Calculated properties

Crystal & System & Functional & Remark & EB(Ga 2p3/2) − EB(substrate Ga 2p3/2) [eV] \\
\hline
a-InGaZnO4 with OH coverage of 6.9 nm⁻² & surface Ga atom (bonded to 4 O, and to N of the adsorbate; 0.8 Å below the adsorbate-free surface's top heavy atom) beside reacted Sn(NMe2)4 (turned into C8H25N4Sn (with H from the slab, on Ga and O)), θ = 0.86 nm⁻² & HSE06 ΔSCF on r²SCAN+rVV10 geometries & its lab check passed, but had no case like this; one small patch, and a learned potential made the glass; the surface is metastable, as it has a lower form; other products may be lower & 0.36 \\